At the hybrid DFT (HSE06) level, a Fe dopant on a Ti site (Fe_{Ti}) in anatase titanium dioxide (space group I41/amd) (charge 0, spin 2, about D2d symmetry) shows a net unpaired spin on all iron atoms combined of 3.60 electrons, a net unpaired spin on all oxygen atoms combined of 0.31 electrons and a net unpaired spin on all titanium atoms combined of 0.09 electrons.